DFT results

freestanding (110)-oriented tetragonal ZrO<sub>2</sub> (P42/nmc) thin film with a thickness of 6 cation layers, indices for (a, b, c) = (3.6, 3.6, 5.2) Å, 3 H<sub>2</sub>O(ads) per 26 Å² on each side
functional: r2SCAN+rVV10
remark: not checked against measurements
E − E<sub>ref</sub> (ref.: bulk monoclinic P21/c with isolated H<sub>2</sub>O at 0 K): -106.0 meV per cation
parent bulk phase energy with the monoclinic (P21/c) bulk set to zero: 60.9 meV per cation

freestanding (100)-oriented tetragonal Hf<sub>0.5</sub>Zr<sub>0.5</sub>O<sub>2</sub> (P42/nmc) thin film with a thickness of 8 cation layers, indexed using lattice parameters 3.6, 3.6 and 5.2 Å, alternating planes of hafnium and zirconium, uptake of 4 H<sub>2</sub>O per 37 Å² cell on each face
functional: r2SCAN on r2SCAN+rVV10 geometries
remark: not checked against measurements
E − E<sub>ref</sub> (ref.: bulk monoclinic P21/c with isolated H<sub>2</sub>O at 0 K): -37.8 meV per cation
parent bulk phase energy with the monoclinic (P21/c) bulk set to zero: 113.7 meV per cation

vacuum-separated HfO<sub>2</sub> (100) slab containing 6 cation planes and constructed from the antipolar orthorhombic structure (space group Pbca), indices for (a, b, c) = (10.0, 5.2, 5.0) Å, 2 H<sub>2</sub>O(ads) per 26 Å² on each side
functional: r2SCAN+rVV10
remark: not checked against measurements
E − E<sub>ref</sub> (ref.: bulk monoclinic P21/c with isolated H<sub>2</sub>O at 0 K): 0.3 meV per cation
parent bulk phase energy with the monoclinic (P21/c) bulk set to zero: 24.0 meV per cation